Computed values

Within vdW-DF-cx, wurtzite GaAs in P63mc (at 2 GPa) is found to have a calculated direct band gap of 0.487 eV. Measurements on GaAs (sphalerite, F-43m) at ambient pressure find a band gap of 1.42 eV (298 K).
Within HSEsol, TiSi2O6 in C2 (-1.5% biaxial strain in the (001) plane) is found to have a calculated direct band gap of 6.034 eV.
Within HSE06, Pb2Zn2STe3 in #6 is found to have a calculated direct band gap of 0.766 eV.
Within LDA (VWN), ordered MoS1.5Se0.5 in #156 is found to have a calculated direct band gap of 1.149 eV.
Li2HCl in R-3m (+2% uniaxial strain along [1-100]) was studied in PBE, where its calculated direct band gap equals 3.962 eV.
Within PBEsol, ordered Zr0.75Hf0.25O2 in #115 (+2.25% biaxial strain in the (001) plane, other dimensions held) is found to have a calculated direct band gap of 3.783 eV.
Within PBE0, zinc-blende indium phosphide in #216 is found to have a calculated direct band gap of 2.006 eV. When it is measured, the band gap is 1.42 eV.
Sn9Si7 in Cm was studied in LDA (remark: doubtful: the gap is so narrow that the bands may be crossed or inverted), where its calculated direct band gap equals 0.103 eV.
Within GW (G₀W₀@PBE), InGaPAs in #156 is found to have a calculated direct band gap of 0.558 eV.
Within LDA, CuMn2AsSe4 in #8 (+2% biaxial strain in the (001) plane) is found to have a calculated direct band gap of 0.233 eV.
Within revPBE, Pb2ZrTiO6 in P4mm (-3% uniaxial strain along [110], other dimensions held) is found to have a calculated direct band gap of 2.001 eV.
Within MS2, Ga4AlBN6 in #156 is found to have a calculated direct band gap of 2.555 eV.
Within GW (G₀W₀@PBE), Zn2SeS in P-4m2 is found to have a calculated direct band gap of 2.671 eV.
Within HSE06@PBE, RbLaS2 (rubidium lanthanum sulfide) in #166 (+1.6% uniaxial strain along [0001], other dimensions held) is found to have a calculated direct band gap of 3.827 eV.
A 2D slab of HfSSe was studied in HSE06@PBE, where its calculated direct band gap equals 1.819 eV.
hafnium oxide in #29 (+1% biaxial strain in the (001) plane) was studied in HSE06, where its calculated direct band gap equals 6.302 eV. Experiment gives unstrained HfO2 (phase not stated) a smallest direct gap of 5.9 eV.